| Crystal | Symmetry | Method | Remark | Mean electron effective mass [m_e] |
|---|---|---|---|---|
| tetragonal Hf₂Pd₂GaBi intermetallic | P4̄m2 | DFT-PBEsol | doubtful: the gap is so narrow that the bands may be inverted | 0.36 |
| C32H26P2O4 | P-1 | HSE06+D3(BJ) | - | 2.18 |